Computed values

formula; case; functional; remark; result
SiO₂(101) (α-cristobalite, single SiOH: 4.9 nm⁻²); "C atom (bonded to 3 H and Al; C-Al 1.96 Å) of intact adsorbed AlMe3, coverage = 0.61/nm2"; r2SCAN+rVV10; -; "minimum C–H bond length 1.09 Å; d_max(C–H) 1.10 Å; height relative to the topmost heavy atom of the surface before adsorption 3.0 Å"
clean (1̄11) face of HfO₂ in the monoclinic phase; C atom (bonded to 3 H and N, and to Hf of the surface) of intact adsorbed HfCp(NMe2)3, coverage = 0.76/nm2; r2SCAN+rVV10; -; "minimum C–H bond length 1.09 Å; d_max(C–H) 1.11 Å; internuclear distance of the carbon-nitrogen bond 1.46 Å; C–Hf bond length to the surface 2.79 Å; height relative to the topmost heavy atom of the surface before adsorption 1.1 Å"
(2×2)-O_fcc/Ir(111) at θ_O = 0.25; "C atom (in C2H5; bonded to 3 H and C) of reacted ZnEt2 (split into C2H5Zn (on Ir) and C2H5 (on Ir)), coverage = 0.98/nm2"; r2SCAN+rVV10; other products may be lower; "minimum C–H bond length 1.09 Å; d_max(C–H) 1.10 Å; d_C-C 1.51 Å; height relative to the topmost heavy atom of the surface before adsorption 1.8 Å"
Co(0001) (clean surface); "C atom (bonded to 3 H and Si; one of 3 alike) of intact adsorbed SiMe3(NMe2), coverage = 1.19/nm2"; r2SCAN+rVV10; -; "minimum C–H bond length 1.09 Å; d_max(C–H) 1.10 Å; internuclear distance of the carbon-silicon bond 1.86 Å; height relative to the topmost heavy atom of the surface before adsorption 3.2 Å"
Ru(0001) (clean surface); "C atom (in C6H18N3Ti; bonded to 3 H and N; C-N 1.46 Å; one of 5 alike) of the adsorbed product of the step Ti(NMe2)4 → Ti(NMe2)3* + NMe2*, coverage = 0.99/nm2"; r2SCAN+rVV10; the product may have lower forms; "minimum C–H bond length 1.09 Å; d_max(C–H) 1.10 Å; height relative to the topmost heavy atom of the surface before adsorption 2.8 Å"
hydroxylated α-Al₂O₃(0001) surface with 15.3 bridging OH groups per nm²; "C atom (bonded to 3 H and Zn; one of 2 alike) of intact adsorbed ZnMe2, coverage = 0.73/nm2"; r2SCAN+rVV10; -; "minimum C–H bond length 1.09 Å; d_max(C–H) 1.10 Å; internuclear distance of the carbon-zinc bond 1.96 Å; height relative to the topmost heavy atom of the surface before adsorption 2.9 Å"
Mo(110), with half a layer of O in threefold hollows (2×1); "C atom (in C2H6N; bonded to 3 H and N; C-N 1.46 Å) of reacted Ta(NMe2)5 (split into C8H24N4Ta (on Mo and O) and C2H6N (on Mo)), coverage 0.89 per nm²"; r2SCAN+rVV10; other products may be lower; "minimum C–H bond length 1.09 Å; d_max(C–H) 1.11 Å; height relative to the topmost heavy atom of the surface before adsorption 1.4 Å"
amorphous InGaZnO4 with 6.9 OH per nm²; "C atom (bonded to 3 H and Al; C-Al 1.97 Å) of intact adsorbed AlMe2Cl, coverage 0.86 per nm²"; r2SCAN+rVV10; "one small patch, and a learned potential made the glass; the surface is metastable, as it has a lower form; a bond of the surface opens"; "minimum C–H bond length 1.09 Å; d_max(C–H) 1.10 Å; height relative to the topmost heavy atom of the surface before adsorption 0.6 Å"